Simulation summary

compound & symmetry & method & remark & static dielectric constant κ & expt. \\
\hline
Al4PSb2As & Pmm2 & PBEsol & doubtful & 13 & - \\
NaSbO2 & C2/c & PBE & - & 19 & - \\
Si2CO2 & I-4m2 & PBE+D3(BJ) & - & 7 & - \\
cubic Na3SbSe4 & I-43m & PBE & doubtful & 17 & - \\
sellaite (magnesium difluoride) & - & PBEsol & - & 5 & static permittivity = 5.5 \\
Ca4SbAsSe & P3m1, #156 & PBEsol & doubtful & 14 & - \\
ordered MgSn0.5Si0.25Ge0.25N2 & P1, #1 & r2SCAN & - & 9 & - \\
ordered Zn0.5Cd0.5CO3 & R-3, #148 & PBEsol & - & 10 & - \\
Si2SnC & P31m, #157 & PBEsol & doubtful & 18 & - \\
lithium gallium sulfide & P-3m1, #164 & PBEsol & - & 22 & - \\
ordered Na0.5Li0.5NbO3 & R3, #146 & PBEsol & - & 19 & - \\
ordered Mg0.5Zn0.5Se & P6_3mc, #186 & PBE & - & 9 & - \\